Calculated properties

At the r²SCAN level, stannite-type Cu2ZnSiTe4 (temperature: 300) shows a maximum directional lattice thermal conductivity at 300 K from the Boltzmann transport equation with r2SCAN of 9.01 W m⁻¹ K⁻¹, an average LTC at 300 K excluding isotope scattering, from r2SCAN Boltzmann transport calculations of 8.63 W m⁻¹ K⁻¹, a 4-phonon to total scattering rate ratio for heat-carrying modes (phonon BTE, r2SCAN, 300 K) of 15.4 %, a phonon MFP at 50% of cumulative κ_L at 300 K from the Boltzmann transport equation with r2SCAN of 139.3 nm, a lattice contribution to the thermal conductivity along a at 300 K (Boltzmann transport, r2SCAN functional) of 9.01 W m⁻¹ K⁻¹ and a BTE-calculated b-direction phonon thermal conductivity κ_ph at 300 K in r2SCAN of 9.01 W m⁻¹ K⁻¹.
At the r²SCAN level, LiSr6Al6SbO18 (No. 148) shows an average volume per atom of 14 A^3/atom.
According to Boltzmann equation in r2SCAN, with Ge's mass set to 28.1, GeSi3C4 (No. 121) (temperature: 300, grain: 20, mass of: Ge, mass: 28.1) has a share of κ_lat due to interband phonon tunnelling at 300 K (r2SCAN, Boltzmann equation, mass substitution on one element) of 0.09 %, a four-phonon contribution to the total scattering rate of heat-carrying phonons at 300 K with one element's mass modified (BTE, r2SCAN) of 1.2 %, a mean free path Λ_50 at which the normalized cumulative κ_lat reaches 0.5 (r²SCAN BTE, one element's mass modified, T = 300 K) of 625.4 nm, a r2SCAN phonon thermal conductivity in the a direction at 300 K from Boltzmann transport theory with one element's mass artificially altered of 372.56 W m⁻¹ K⁻¹, a κ_l,b (300 K, BTE, r2SCAN, mass substitution on one element) of 372.56 W m⁻¹ K⁻¹ and a κ_ph ∥ c (300 K, phonon BTE, DFT-r2SCAN, modified mass for one element) of 337.07 W m⁻¹ K⁻¹.
According to phonons alone in r2SCAN, at 300 K, Zr3TiBe2B6 (P6/mmm) (spin-orbit: if heavy) has a phonon-limited electrical resistivity at 300 K of 13.23 micro-ohm cm and an electron MFP at 300 K (r²SCAN, incl. SOC correction if any) of 11.8 nm.